Ru-Co-Ni compound Ru3Co3Ni2 (space group Pmm2, orthorhombic) | r²SCAN | density of states within about 0.4 eV of the Fermi energy: 0.928 states/eV per atom | spin polarization near the Fermi level: 1.04 % | largest single-site spin moment (m_max): 2.017 Bohr magnetons